First-principles data

silicon, cadmium interstitial, charge +1, spin 1/2, about Td symmetry, nucleus: Si with 4 Si at 2.35 to 2.46 Å and 1 Cd at 2.80 Å, 2.8 Å from the atom with the most spin, mean of 6 alike by r2SCAN on HSE06 geometries (remark: this charge is never the stable one; probably depends on the cell's size) => integrated spin magnetization in the atom's Voronoi volume 0.012 electrons
4H-silicon carbide, fluorine interstitial paired with a vacant silicon site, 4H polytype, charge -2, spin 1/2, on the quasi-cubic site of Si, about Cs symmetry, nucleus: F with 1 C at 1.42 Å, part of the defect, 2.37 Å from the atom with the most spin by DFT-HSE06 => integrated spin magnetization in the atom's Voronoi volume 0.039 electrons, s contribution to the site's PAW-sphere spin magnetisation 0.001 electrons, atomic p spin population ρp (PAW sphere) 0.028 electrons